Calculations on monoclinic Cr1 Mo1 O6 Sr2 (No. 12) with r²SCAN+U yield a field gradient Vzz (Sr) of 1.20 ×10²¹ V/m², a field gradient's asymmetry (Sr) of 0.63, a quadrupole coupling size (Sr) of 8.82 MHz, a highest NQR line (Sr) of 1.42 MHz, a field gradient Vzz (Cr) of 1.25 ×10²¹ V/m² and a field gradient's asymmetry (Cr) of 0.09. Calculations on tetragonal Bi1 Ca2 Pd4 Sb3 (No. 115) with r2SCAN yield a field gradient Vzz (Ca) of 0.65 ×10²¹ V/m², a field gradient's asymmetry (Ca) of 0.07, a quadrupole coupling size (Ca) of 0.639 MHz, a highest NQR line (Ca) of 0.137 MHz, a field gradient Vzz (Bi) of -47.3 ×10²¹ V/m² and a field gradient's asymmetry (Bi) of 0.00.